First-principles data

| formula | space group | case | method | remark | isotropic component of the ⁹¹Zr hyperfine tensor [MHz] |
|---|---|---|---|---|---|
| monoclinic ZrO2 | P21/c, #14 | Mn on the Zr site, charge -1, spin 2, about C1 symmetry, nucleus: Zr with 7 O at 2.05 to 2.28 Å, 3.13 Å from the atom with the most spin | r2SCAN on HSE06 geometries | hardly checked against measurements for such a metal; the isotropic part is numerically unsure by about 3 MHz; the isotropic part lacks core polarization; in a test radical the isotropic part was over 25% off the all-electron value | -2.85 |
| HfZrO4 | Pc, #7 | W on the Hf site paired with Ga on the Hf site, polar orthorhombic phase, Hf and Zr in alternate (001) planes, charge 0, spin 1/2, about C1 symmetry, nucleus: Zr with 7 O at 2.02 to 2.32 Å, 3.46 Å from the atom with the most spin | DD-PBE0 on HSE06 geometries | hardly checked against measurements for such a metal; the isotropic part is numerically unsure by about 3 MHz; the isotropic part lacks core polarization | -10.8 |